Computed values

adsorbate-free InSb(110), reaction SiH4(g) → SiH3* + H* (dissociative adsorption; SiH3 goes to the Sb atom and H to the In atom) at two bonded surface atoms (bare In and bare Sb), 1.80 nm² surface cell; r2SCAN+rVV10; d(Si–Sb) at the TS (bond formed) 2.98 Å; d(H–In) at the TS (bond formed) 2.08 Å; R(Si-H) in the transition-state geometry, bond broken 1.59 Å; lower bound on ν‡ (imaginary mode, absolute value) 223 1/cm